Computed values

Compound; Symmetry; Case; Functional; Remark; Result
monoclinic ordered Ge0.5Si2.5N4; Pm, No. 6; C dopant on a N site (C_N) (site 6 of 8), 1 out of 24; r²SCAN+rVV10; -; "total spin magnetic moment of the cell 1 Bohr magnetons; maximum spin magnetic moment on a single atom 0.404 Bohr magnetons"
rhombohedral Sn3TiS8; R-3m, No. 166; P dopant on a S site (P_S) (next to 2 Sn and 1 Ti), 1 out of 16; DFT-PBEsol; doubtful; "total spin magnetic moment of the cell 0.964 Bohr magnetons; maximum spin magnetic moment on a single atom 0.279 Bohr magnetons"
trigonal AlGa2N3; P3m1, No. 156; Ti dopant on a Ga site (Ti_Ga) (site 3 of 4), 1 out of 16; DFT-r2SCAN; -; "total spin magnetic moment of the cell 0.938 Bohr magnetons; maximum spin magnetic moment on a single atom 0.582 Bohr magnetons"
tetragonal B3AlP4; P-4m2, No. 115; neutral P vacancy (V_P) (next to 2 B), 32-atom supercell; DFT-PBEsol; doubtful; total spin magnetic moment of the cell 0.999 Bohr magnetons
tetragonal VNbLu2O8; I-4, No. 82; neutral Li interstitial defect (Li_i), 24-atom supercell; DFT-PBEsol; -; "total spin magnetic moment of the cell 1 Bohr magnetons; maximum spin magnetic moment on a single atom 0.371 Bohr magnetons"
tetragonal InLiO2; P4/nmm, No. 129; neutral Li on the In site (Li_In), +1.5% biaxial strain in the (001) plane of the ordered structure, 32-atom supercell; PBEsol+D3; -; "total spin magnetic moment of the cell 2 Bohr magnetons; maximum spin magnetic moment on a single atom 0.717 Bohr magnetons"
rhombohedral ordered AlP0.75Sb0.25; R3m, No. 160; S dopant on a P site (S_P) (site 1 of 3), 1 out of 12; DFT-PBEsol; doubtful; "total spin magnetic moment of the cell 0.334 Bohr magnetons; maximum spin magnetic moment on a single atom 0.008 Bohr magnetons"
willemite-II Si3N4; -; Ga dopant on a Si site (Ga_Si), 1 out of 12; DFT-PBEsol; doubtful; "total spin magnetic moment of the cell 0.000 Bohr magnetons; maximum spin magnetic moment on a single atom 0.000 Bohr magnetons"
Zr2TiGeO8; Pmmm; N substituting for O (next to 2 Ge and 1 Zr), 1 in 24; DFT-PBE; -; "total spin magnetic moment of the cell 1 Bohr magnetons; maximum spin magnetic moment on a single atom 0.585 Bohr magnetons"
trigonal Al2GaN3; P3m1, No. 156; neutral N vacancy (V_N) (next to 1 Al and 3 Ga), 24-atom supercell; DFT-PBEsol; doubtful; "total spin magnetic moment of the cell 0.121 Bohr magnetons; maximum spin magnetic moment on a single atom 0.005 Bohr magnetons"
trigonal CdSiMoO6; P312, No. 149; neutral O vacancy (V_O), 27-atom supercell; DFT-PBE; -; "total spin magnetic moment of the cell 2.001 Bohr magnetons; maximum spin magnetic moment on a single atom 0.740 Bohr magnetons"
wurtzite ZnO; -; neutral Zn vacancy (V_Zn), 36-atom supercell; DFT-r2SCAN; -; "total spin magnetic moment of the cell 2 Bohr magnetons; maximum spin magnetic moment on a single atom 0.261 Bohr magnetons"
trigonal ordered Mo0.5W0.5S1.5Se0.5; P3m1, No. 156; Bi dopant on a Se site (Bi_Se) (next to 3 Mo), 1 out of 6; vdW-DF-cx; doubtful; "total spin magnetic moment of the cell 0.230 Bohr magnetons; maximum spin magnetic moment on a single atom 0.050 Bohr magnetons"
rhombohedral GaLiS2; R3m, No. 160; neutral Li vacancy (V_Li), 28-atom supercell; PBE+D3(BJ); -; "total spin magnetic moment of the cell 0.998 Bohr magnetons; maximum spin magnetic moment on a single atom 0.159 Bohr magnetons"
tetragonal NbOCl3; P-421m, No. 113; N dopant on an O site (N_O), 12.5% N doping; r²SCAN+D3(BJ); -; "total spin magnetic moment of the cell 0.999 Bohr magnetons; maximum spin magnetic moment on a single atom 0.552 Bohr magnetons"
trigonal GaLiCs2F6; P-3m1, No. 164; neutral Cs vacancy (V_Cs), 30-atom supercell; PBEsol+D3(BJ); -; "total spin magnetic moment of the cell 1 Bohr magnetons; maximum spin magnetic moment on a single atom 0.063 Bohr magnetons"